Computed values

hybrid DFT (HSE06) predicts that a neutral tellurium-on-sulfur antisite defect (site 3 of 3) in ordered PbS0.625Se0.125Te0.25 (P2/m) (32 atoms/cell) has a calculated largest energy gap near the Fermi level of 0.579 eV and a calculated HOMO-LUMO energy gap ΔEHL of 0.579 eV.
hybrid DFT (HSE06) predicts that Si (C2/m) has a calculated largest energy gap near the Fermi level of 0.828 eV and a calculated HOMO-LUMO energy gap ΔEHL of 0.828 eV. Experiment gives Si (cubic, Fd-3m) a band gap of 1.12 eV (298 K).
DD-RSH-CAM predicts that a neutral oxygen interstitial in TiGe3O8 (P2/m) (48 atoms/cell) has a calculated largest energy gap near the Fermi level of 4.647 eV and a calculated HOMO-LUMO energy gap ΔEHL of 4.647 eV.
hybrid DFT (HSE06) gives rutile GeO2 a calculated largest energy gap near the Fermi level of 3.738 eV and a calculated HOMO-LUMO energy gap ΔEHL of 3.738 eV. In experiments on it, the band gap is 4.68 eV (rutile).
rSCAN predicts that LaSrAsSe (R3m) has a calculated largest energy gap near the Fermi level of 1.151 eV and a calculated HOMO-LUMO energy gap ΔEHL of 1.151 eV.
r²SCAN+D4 gives SeS (P212121) a calculated largest energy gap near the Fermi level of 1.447 eV and a calculated HOMO-LUMO energy gap ΔEHL of 1.447 eV.
optB88-vdW predicts that ScNaAs2O7 (C2) has a calculated largest energy gap near the Fermi level of 3.992 eV and a calculated HOMO-LUMO energy gap ΔEHL of 3.992 eV.
hybrid DFT (HSE06) gives Cs2LiYI6 (Fm-3m) a calculated largest energy gap near the Fermi level of 4.054 eV and a calculated HOMO-LUMO energy gap ΔEHL of 4.054 eV.